{"formula": "Mg₂Zr₂S₅", "sg": "P3̄m1, #164", "case": "wavelength: 633, thickness: 10", "xc": "DFT (PBE)", "chroma C*": 17, "share of sunlight that a flat surface absorbs [%]": 71, "share of daylight that a film 10 nm thick passes [%]": 75, "width of the hyperbolic range of photon energy [eV]": 0.22}
{"formula": "Ac2PI", "sg": "R-3m", "case": "wavelength: 633, thickness: 10", "xc": "DFT (r2SCAN)", "chroma C*": 31, "share of sunlight that a flat surface absorbs [%]": 52, "transmittance of daylight through a film 10 nm thick [%]": 67, "width of the hyperbolic range of photon energy [eV]": 0.56, "contrast of the reflectance between polarisations at 633 nm [points]": 10}